Calculated properties

CsMg2Cu2As3 (space group Pmmm, orthorhombic), at 0.5 GPa | DFT (PBEsol) | electronic density of states near the Fermi level (within about 0.2 eV): 0.444 states/eV per atom
Hf4AuAsO2 (space group P-6m2, hexagonal) | DFT-LDA | electronic density of states near the Fermi level (within about 0.2 eV): 0.462 states/eV per atom
CrSeS (space group P3m1, trigonal) | r²SCAN+rVV10+SOC | electronic density of states near the Fermi level (within about 0.2 eV): 0.507 states/eV per atom | largest single-site spin moment (m_max): 2.760 μ_B | maximum absolute m_orb over all atomic sites: 0.021 μ_B
Hf4Mo (space group Fmmm, orthorhombic) | r2SCAN meta-GGA | electronic density of states near the Fermi level (within about 0.2 eV): 1.375 states/eV per atom | energy per atom referenced to the R-3m structure: 116.4 meV/atom
Nb2WMo4 (space group Fmm2, orthorhombic), at 2 GPa | MS-PBEl | electronic density of states near the Fermi level (within about 0.2 eV): 0.534 states/eV per atom
Mo3Se4 (space group R-3m, rhombohedral), on the lattice of Bi3Se4 | r²SCAN+rVV10 | electronic density of states near the Fermi level (within about 0.2 eV): 0.758 states/eV per atom | elastic tensor component C11: 163.3 GPa | elastic tensor component C12: 43.20 GPa | elastic tensor component C13: 0.46 GPa | elastic tensor component C33: -1.92 GPa | elastic tensor component C44: -1.00 GPa
Ta3C2 (space group Cmcm, orthorhombic) | HSE06 hybrid DFT | electronic density of states near the Fermi level (within about 0.2 eV): 0.318 states/eV per atom
PdHgIn4 (space group P4/mmm, tetragonal) | HSE06 hybrid DFT | electronic density of states near the Fermi level (within about 0.2 eV): 0.296 states/eV per atom
AuCuPdSn (space group Ama2) | TM | electronic density of states near the Fermi level (within about 0.2 eV): 0.377 states/eV per atom
Sc2CuAl3 (space group P3m1, trigonal) | r²SCAN+D3(BJ)-ATM | electronic density of states near the Fermi level (within about 0.2 eV): 0.541 states/eV per atom
SbP5 (space group Cm, monoclinic), -4.5% biaxial strain in the (001) plane | M11-L | electronic density of states near the Fermi level (within about 0.2 eV): 0.124 states/eV per atom
Ca2MgZnN (space group P4/mmm, tetragonal) | SOGGA | electronic density of states near the Fermi level (within about 0.2 eV): 0.572 states/eV per atom | G_VRH: 39.03 GPa | isotropic Young's modulus in the Voigt–Reuss–Hill (VRH) scheme: 95.43 GPa | elastic tensor component C11: 108.4 GPa | elastic tensor component C12: 23.60 GPa | elastic tensor component C13: 34.12 GPa
Ru2Ir3Co (space group Amm2, orthorhombic), +2% uniaxial strain along [100] | rSCAN | electronic density of states near the Fermi level (within about 0.2 eV): 0.943 states/eV per atom | spin polarisation of the electronic states near the Fermi level: 4.04 % | largest single-site spin moment (m_max): 1.844 μ_B
TiPtGe2 (space group Pmc2_1, orthorhombic), +1.5% uniaxial strain along [010] | r2SCAN meta-GGA | electronic density of states near the Fermi level (within about 0.2 eV): 0.537 states/eV per atom
IrNi4 (space group Immm, orthorhombic) | DFT (PBEsol) | electronic density of states near the Fermi level (within about 0.2 eV): 1.730 states/eV per atom | spin polarisation of the electronic states near the Fermi level: -20.52 % | largest single-site spin moment (m_max): 0.512 μ_B
Pd5Si (space group Cmmm, orthorhombic) | r2SCAN meta-GGA | electronic density of states near the Fermi level (within about 0.2 eV): 0.511 states/eV per atom